Simulation summary

Within rev-vdW-DF2 on r2SCAN+rVV10 geometries, one Xe atom in TiSi₂O₆ in the amorphous state (at one cell's bottleneck, in a ring of 4 Ti, 4 Si and 8 O atoms, centred 1.49 Å from the nearest atom of the undisturbed glass, closest contact Xe to O 2.76 Å) (remark: not checked against measurements; a learned potential made the glass; bonds of the glass change; counted from a lower form of the glass) is found to have a diffusion energy barrier ΔE_diff (top of the easiest pathway through the glass, with the lowest-energy site as zero) of 2.39 eV. Within rev-vdW-DF2 on r2SCAN+rVV10 geometries, one NH3 molecule in amorphous GeSe2 (remark: not checked against measurements; a learned potential made the glass; in some cells a lower path may be missing, or counted from a lower form of the glass, or the top is approximate, as no saddle converged, or one of the path's saddles is unconfirmed, so the barrier may be too low) is found to have a median diffusion barrier over 5 cells (highest point on the lowest-barrier path through the glass, relative to the lowest-energy site) of 0.93 eV.